Task: estimate the r2SCAN result for Sr4AuAsS2 in I4/mmm.
Answer: density 4.77 g/cm3, decomposition energy (negative if stable) 90 meV atom⁻¹ and crystal binding energy relative to isolated atoms 4.13 eV/atom

Task: estimate the r²SCAN+rVV10 result for BiInWO6 in Pca21.
Answer: density 8.68 g/cm3, decomposition energy (negative if stable) 37 meV atom⁻¹ and crystal binding energy relative to isolated atoms 5.38 eV/atom

Q: What does r2SCAN give for Ta4Pd2C3 in P-3m1?
A: The density is 13.74 g/cm3, the decomposition energy (negative if stable) is 68 meV atom⁻¹, the crystal binding energy relative to isolated atoms is 7.52 eV/atom and the Fermi-level density of states is 0.39 per eV per atom.

Q: What does HSEsol give for Ag8Mg3PdSi4Se16 in P-4m2?
A: The density is 5.16 g/cm3.